Computed values

Compound  System  Method  Remark  Result
(0001) face of beta-Si3N4 carrying 6.0 OH sites and 6.0 NH sites per nm²  band of the antisymmetric Hf-N stretch of N bonded to two C and Hf (mixed with the rock of CH3 bonded to N; symmetric N-C stretch of CH3 bonded to N; 2 modes per cell) at the reacting site after the step O-H* + Hf(NMe2)4 → O-Hf(NMe2)3* + HNMe2, 1.5 nm² surface cell  DFT-PBEsol  the product may have lower forms  mean length of the bonds involved in the stretch 2.009 angstrom
α-cristobalite SiO2(101) surface with 4.9 single silanol groups per nm²  band of the symmetric C-H stretch of CH3 bonded to N (one mode per cell) at the reacting site after the step O-HfCl3* + MeNH2 → O-HfCl2(NHMe)* + HCl (earlier: HfCl4 binds at O-H and loses Cl as HCl), 1.6 nm² surface cell  DFT-PBEsol  another conformer than in r2SCAN+rVV10; the product may have lower forms  mean length of the bonds involved in the stretch 1.104 angstrom
Ge(100)-(2×1), with one OH and one H on each dimer, and every OH on the same side of the row  band of the N-C stretch of CH3 bonded to N (mixed with the C-C stretch of CH3 bonded to C; the lower in wavenumber of 2 such; one mode per cell) at the reacting site after the step O-H* + Hf(NEtMe)4 → O-Hf(NEtMe)3* + HNEtMe, 1.3 nm² cell  DFT-PBEsol  the product may have lower forms  mean length of the bonds involved in the stretch 1.450 angstrom
hydrogen-covered (100) face of Si0.5Ge0.5 (2×1 phase, one H bound to each dimer atom)  band of the antisymmetric Hf-N stretch of N bonded to two C and Hf (mixed with the rock of CH3 bonded to N; symmetric N-C stretch of CH3 bonded to N; 2 modes per cell) at the reacting site after the step Si-H* + Hf(NMe2)4 → Si-Hf(NMe2)3* + HNMe2, 1.2 nm² surface cell  rev-vdW-DF2  one random arrangement of the alloy; the product may have lower forms  mean length of the bonds involved in the stretch 2.017 angstrom
clean Ru(0001) surface  band of the C-H stretch of CH3 bonded to Si (the lower in wavenumber of 2 such; one mode per cell) at the reacting site after the step SiMe3* → SiMe2* + Me* (earlier: SiMe3(NMe2) dissociates at its bond to NMe2), 1.0 nm² surface cell  r2SCAN+rVV10  the product may have lower forms  mean length of the bonds involved in the stretch 1.116 angstrom; bond-projected interatomic force constant in Cartesian coordinates 23.9 eV/Å²
amorphous InGaZnO4 with 6.9 OH/nm²  band of the Si-H stretch of SiH3 bonded to O (the 2nd highest in wavenumber of 3 such; one mode per cell) at the reacting site before the step O-H* + O-SiH3* → (O)2SiH2* + H2 (earlier: SiH3(NiPr2) binds at O-H and loses NiPr2 as HNiPr2), 1.2 nm² surface cell  DFT-PBEsol  one small patch, and a learned potential made the glass  mean length of the bonds involved in the stretch 1.504 angstrom
(2×1) phase of H-covered Si(001)  band of the Si-B stretch of BH2 bonded to two Si (the lower in wavenumber of 2 such; one mode per cell) at the reacting site after the step BH3(g) + H* → BH2* + H2(g) (at a surface Si atom), 2.4 nm² surface cell  rev-vdW-DF2  other bonds also changed, which the equation doesn't show; the product may have lower forms  mean length of the bonds involved in the stretch 2.095 angstrom
hydroxylated monoclinic HfO2(-111), with 2.3 terminal OH and 2.3 bridging OH per nm²  band of the O-H stretch of OH bonded to Hf (one mode per cell) at the reacting site before the step O-H* + AlMe3 → O-AlMe2* + CH4, 1.3 nm² cell  r2SCAN+rVV10  -  mean length of the bonds involved in the stretch 0.961 angstrom; bond-projected interatomic force constant in Cartesian coordinates 49.7 eV/Å²
bare Al(111)  band of the symmetric Ru-Al stretch of Al bonded to eight Al and Ru (mixed with the motion of the slab's own bonds; one mode per cell) at the reacting site after the step RuCp2 → Ru(C5H5)* + C5H5*, 1.1 nm² cell  rev-vdW-DF2  the product may have lower forms  mean length of the bonds involved in the stretch 2.385 angstrom
Ir(111), with a quarter layer of O in fcc hollows (2×2)  band of the C-C stretch of CH bonded to two C and Ru (the lower in wavenumber of 2 such; 2 modes per cell) at the reacting site after the step RuCp2 → C10H9Ru* + H* (RuCp2 dissociates at a C-H bond of a ring), 1.0 nm² cell  DFT-PBEsol  the product may have lower forms  mean length of the bonds involved in the stretch 1.433 angstrom
hydroxylated α-Al2O3(0001) (15.3 bridging OH/nm²)  band of the antisymmetric Al-O stretch of OH bonded to three Al (mixed with the skeletal bend at Al bonded to six O; one mode per cell) at the reacting site after the step O-SiMe3* + AlMe3 → O-AlMe2* + SiMe4 (earlier: SiMe3(NMe2) binds at O-H and loses NMe2 as HNMe2), 1.4 nm² surface cell  rev-vdW-DF2  the product may have lower forms  mean length of the bonds involved in the stretch 1.900 angstrom
zinc-blende ZnS(110), with one H2S for each top Zn, a third of them split into SH and H  band of the S-H stretch of hydrogen-bonded SH2 bonded to Zn (the higher in wavenumber of 2 such; one mode per cell) at the reacting site after the step S-H* + MoO2Cl2 → S-MoO2Cl* + HCl, 1.2 nm² cell  rev-vdW-DF2  the product may have lower forms  mean length of the bonds involved in the stretch 1.368 angstrom
bare (10-10) facet of GaN  band of the symmetric C-H stretch of CH3 bonded to Si (the higher in wavenumber of 2 such; 2 modes per cell) at the reacting site after the step SiMe3(NMe2) → SiMe3* + NMe2*, 1.0 nm² surface cell  r2SCAN+rVV10  the product may have lower forms  mean length of the bonds involved in the stretch 1.095 angstrom; bond-projected interatomic force constant in Cartesian coordinates 29.9 eV/Å²
clean Mo(110) surface  band of the Si-H stretch of SiH bonded to three Mo (one mode per cell) at the reacting site before the step SiH3* → SiH2* + H* (earlier: SiH4 dissociates at its bond to H), 1.1 nm² surface cell  DFT-PBEsol  -  mean length of the bonds involved in the stretch 1.500 angstrom